First-principles data

We ran DD-PBE0 on HSE06 geometries on Hf substituting for Al paired with an Al-site vacancy (Hf_Al–V_Al) in θ-Al2O3 (charge 0, spin 1, on the Al site with 4 O at a mean 1.77 Å and the Al site with 4 O at a mean 1.77 Å, about Cs symmetry, nucleus: Al with 4 O at 1.75 to 1.79 Å, 3.17 Å from the atom with the most spin, mean of 2 alike) (remark: the ground state is unsure) and found that its ²⁷Al quadrupolar coupling constant is 4.73 MHz and its net unpaired spin inside the atomic Voronoi polyhedron is -0.001 electrons.
We ran HSE on S substituting for N (S_N) in wurtzite AlN (charge 0, spin 1/2, about Cs symmetry, nucleus: Al with 4 N at 1.90 to 1.93 Å, 2.66 Å from the atom with the most spin, mean of 2 alike) and found that its ²⁷Al quadrupolar coupling constant is 2.04 MHz, its nuclear quadrupole coupling asymmetry η is 0.49, its net unpaired spin inside the atomic Voronoi polyhedron is 0.117 electrons, its atomic s spin population ρs (PAW sphere) is 0.002 electrons, its site-projected net spin of p character (PAW sphere) is 0.017 electrons and its atomic d spin population ρd (PAW sphere) is 0.015 electrons.